Calculated properties

[HISS] bixbyite indium sesquioxide (Ia-3, No. 206), Na at the In position, In site with O coordination number 6 and average bond distance 2.18 Å, supercell moment 1 μB for charge -1, 0 μB for charge -2 (remark: one charge is never the lowest (negative U); such barriers missed their lab check, and real ones can be far lower): Eb,n (classical, CC diagram, q = -1 before capture) = 0.04 eV, nonradiative electron capture barrier in the Marcus approximation, charge state -1 before capture = 0.07 eV
[TASK on r²SCAN geometries] BeTe (beryllium telluride) (F-43m, No. 216), intrinsic SF on (111), with a periodicity of 46 Å (remark: not checked against measurements; a shift away from the gap comes only from the repetition): calculated bandgap narrowing = -0.018 eV, valence band maximum relative to that of the perfect crystal = 0.017 eV, conduction band minimum relative to that of the pristine bulk = 0.035 eV
[r²SCAN on HSE06 geometries] cubic yttrium(III) oxide, complex formed by N at the O position and Si at the Y position, charge -1, spin 1/2, on the Y site with 6 O at a mean 2.28 Å, about C1 symmetry, nucleus: O with 4 Y at 2.22 to 2.38 Å, 2.38 Å from the atom with the most spin (remark: this charge is never the stable one; in a test radical the isotropic part was over 25% off the all-electron value): ¹⁷O isotropic hyperfine coupling constant = -19.2 MHz, electron–nuclear dipolar coupling constant T for ¹⁷O (A∥ = A_iso + 2T) = -3.45 MHz
[PBEsol ΔSCF on r²SCAN geometries] orthorhombic-phase Hf0.5Zr0.5O2 with TiN(111) top and bottom electrodes, Zr atom (bonded to 4 O at 2.20 to 2.29 Å and 1 N at 2.27 Å; bonded to the added N; 2.4 Å into the orthorhombic Hf0.5Zr0.5O2 from the electrode's outer plane that the polarization points towards) at interstitial N (1.4 Å outside the electrode's outer plane that the polarization points towards) in a stack (remark: atoms' shifts narrowly missed their lab check; one small model of the interface; the stack's own moments are left out; a final state screened by an electron from the metal, up to 1 eV under the poorly screened one; the oxide's binding energies are probably too high): offset of the solid's Fermi-referenced Zr 3d binding energy from the vacuum-referenced Zr 3d ionization energy of gaseous ZrF4 = -10.74 eV